First-principles data

crystal, case, theory, minimum Ti-Al distance [angstrom], extra boundary-normal displacement of the grains compared with the clean boundary (positive = expansion) [angstrom]
fcc Al Σ13 (510)[001] symmetric tilt GB with Ti at the boundary, "substituting for Al, 0.82 solute atoms per nm²", DFT (r2SCAN), 2.73, -0.03